Simulation summary

Crystal	Space group	System	Theory	Remark	Isotropic ⁹¹Zr HFCC [MHz]
monoclinic ZrO2	P21/c	Co on Zr's site, charge +1, spin 2, about C1 symmetry, nucleus: Zr with 7 O at 2.04 to 2.28 Å, 3.15 Å from the atom with the most spin	DD-PBE0 on HSE06 geometries	hardly checked against measurements for such a metal; a lower, rearranged state exists; the ground state is unsure; the isotropic part is numerically unsure by about 3 MHz; the isotropic part lacks core polarization	-2.93